Computed values

Q: What does r²SCAN+rVV10 give for As1 La6 Sn2 Te3 (C2/m, no. 12)?
A: The density of states at the Fermi level is 0.24 per eV per atom.

Task: estimate the r2SCAN result for Ag4Zn (I4/mmm).
Answer: density of states at the Fermi level 0.26 per eV per atom

Task: estimate the r2SCAN result for omega-Fe.
Answer: density of states at the Fermi level 0.66 per eV per atom

Task: estimate the r2SCAN result for Ir1 Rh3 Zn4 (P4/mmm, no. 123).
Answer: density of states at the Fermi level 0.55 per eV per atom